[PBE+D2] (110)-oriented FeCo surface in Pm3̄m, film 9.9 angstroms in thickness: density of electronic states g(E) within roughly 0.2 eV on either side of the Fermi level = 0.610 states/eV per atom, spin polarisation near the Fermi level = -53.70 %, maximum atom-resolved spin moment = 2.853 μB